Calculated properties

Task: estimate the r2SCAN+rVV10 result for Al2 Ti1 Zn1 (111) (P4/mmm, tetragonal).
Answer: surface formation energy 1.84 J m⁻²

Task: estimate the r2SCAN meta-GGA result for a dilute Y solute in TaVB3 (Cmcm).
Answer: ΔH_sol(Y) 0.00 eV, dissolution energy of yttrium at saturation 1.58 eV and volume change per Y solute atom 6.7 Å3